First-principles data

orthorhombic Ba3Ir4Ge16 [Fmmm] by r²SCAN+D3(BJ) -> D(E) averaged from about 0.4 eV below to about 0.4 eV above EF 0.424 states/eV per atom
tetragonal WO3 [P4/nmm], Ti_W center, 12.5% Ti substitution by r2SCAN -> lattice constant a 5.324 angstrom, lattice parameter c 3.936 angstrom, average distance from the impurity site to the 5 nearest atoms 1.903 angstrom, ΔV/V (per-atom volumes) 0.053 %